At the DFT (PBEsol) level, Ni2Ti3O8 [No. 12] shows an energy of formation of -2.32 eV per atom.
According to PET-OMat-S (machine-learned potential), Ti5MoSi2 [P-4m2] has a shear modulus (Hill average) of 61.66 GPa, a Young's modulus (Hill average) of 161.5 GPa, an elastic constant C11 of 223.5 GPa, an elastic constant C12 of 109.2 GPa, an elastic constant C13 of 85.13 GPa and an elastic constant C33 of 264.9 GPa.
At the CAM-B3LYP level, Sn2SiSSe5 [No. 156] shows a calculated band gap of 3.54 eV.
At the PET-OMat-S (machine-learned potential) level, MnPd2Ag [No. 123] (under 16 GPa pressure) shows a volume of 13.9 Å³ per atom.
At the r2SCAN meta-GGA level, Hg2Sn2S3Te [P4mm] shows a density of states within about 0.2 eV of the Fermi level of 0.305 states/eV per atom.
According to PBEsol+DMFT, BeTiIrGa [No. 216] has a calculated band gap of 0.77 eV.
According to DFT (PBEsol), SrCoInO6 [P-31c] has a volume of 13.8 Å³ per atom.
According to r2SCAN meta-GGA, LaCuGe [No. 194] has a volume of 22.0 Å³ per atom.
According to r2SCAN meta-GGA, CoPdAu2Sn4 [C2/m] has a volume of 20.3 Å³ per atom.
According to DFT (PBEsol), WS3 [No. 14] has a density of 4.830 g/cm³, a mean distance to the nearest neighbour of 2.196 Å, a lattice constant a of 8.193 Å, a lattice constant b of 8.194 Å, a lattice constant c of 14.09 Å and a β of the conventional cell of 125.5 °.
According to QSGW, NaBaHgBi [No. 216] ((111)-plane biaxial strain: +1%) has a calculated smallest direct gap of 1.287 eV.
According to DFT-LDA, Nb10Ge7 [No. 162] has a density of states within about 0.4 eV of the Fermi level of 0.542 states/eV per atom.
At the HSE06 hybrid DFT level, Cs2PoI6 [No. 225] ((110)-plane biaxial strain: +4.5%) shows a calculated smallest direct gap of 2.506 eV.
According to SG4, Sn4PbSe5 [No. 87] (+2.4% strain applied along the [100] axis) has an energy relative to the unstrained cell of 4.209 meV/atom and a uniaxial stress, positive in tension of 2.119 GPa.
At the HSE06 hybrid DFT level, ZnSc2O [No. 166] shows an elastic constant C13 of 63.57 GPa, an elastic constant C33 of 181.4 GPa, an elastic constant C44 of 81.25 GPa, a Poisson's ratio (Hill average) of 0.227, a longitudinal speed of sound in a polycrystal of 6.602 km/s and a transverse speed of sound in a polycrystal of 3.923 km/s.
At the r2SCAN+D3(BJ) level, C5H3BrN2O2 [P1] (at 4 GPa) shows a calculated band gap of 2.09 eV.
According to DFT (PBEsol), Ca2Ta2O7 [No. 227] (-1% strain applied along the [110] axis) has a hole mass (harmonic mean over directions) of 1.606 m_e, an energy relative to the unstrained cell of 1.168 meV/atom and a uniaxial stress, positive in tension of -2.632 GPa.
According to r2SCAN meta-GGA, MgPbS2 [No. 26] has an energy of formation of -1.07 eV per atom.
According to HSE03, Ti2Rh2Co2ZnAl [P4mm] (remark: doubtful: it includes the strain energy of another functional's geometry) has an energy relative to the P-4m2 order of -152.9 meV/atom.
Measurements on Si0.5Ge0.5 (alloy, amorphous) find an optical gap of 1.45 eV (film, hydrogenated a-Si,Ge:H, about 50 at.% Ge, glow discharge, Tauc plot). According to HSE06 hybrid DFT, SiGe [P63mc] has a calculated band gap of 1.20 eV.
According to evGW@r2SCAN, SiSb4Se7 [No. 164] (remark: doubtful) has a calculated band gap of 0.26 eV.
According to DFT (PBEsol), Fe4Ni5 [No. 139] has an energy of formation of -0.03 eV per atom.
At the r2SCAN meta-GGA level, Mn2Pd4InSb [No. 166] shows a volume of 16.4 Å³ per atom.
At the PET-OMat-S (machine-learned potential) level, CuHg2GaTe4 [No. 121] shows an elastic constant C44 of 24.38 GPa, a Poisson's ratio (Hill average) of 0.312, a longitudinal speed of sound in a polycrystal of 3.027 km/s, a transverse speed of sound in a polycrystal of 1.583 km/s and an elastic Debye temperature of 165.5 K.
According to DFT (PBEsol), KGdTe2 [No. 166] (ε = +1.5% along [1-100], all other strain components zero) has a net moment of 1.75 μB per atom.
At the MS-PBEl level, Sc5Pt4Hg [No. 123] (remark: doubtful: it includes the strain energy of another functional's geometry) shows an energy of formation of -1.13 eV per atom.
At the rev-vdW-DF2 level, TiPt2S2Se4 [No. 164] shows a density of states within about 0.2 eV of the Fermi level of 0.362 states/eV per atom.
At the SCAN level, ordered Ga0.2Al0.8P0.2As0.8 [No. 160] (constrained to the InAl4PAs4 lattice) shows a calculated band gap of 1.47 eV.
At the r2SCAN meta-GGA level, HfNbCSi [No. 164] shows a density of 8.826 g/cm³, a mean distance to the nearest neighbour of 2.351 Å, a lattice constant a of 3.240 Å, a lattice constant c of 12.89 Å and a mean distance from the Si site to its 12 nearest neighbours of 2.987 Å.
According to rVV10, C3H3FN2O3 [No. 11] (remark: without LO-TO splitting) has a top optical phonon of 3121 cm⁻¹.
At the HSE06 hybrid DFT level, BaCa3O4 [Cmmm] (at 6 GPa) shows a volume of 14.9 Å³ per atom.
At the MS-B86bl level, PdTe2Br6 [No. 2] (under 8 GPa pressure) shows a mean electron mass of 0.43 electron masses.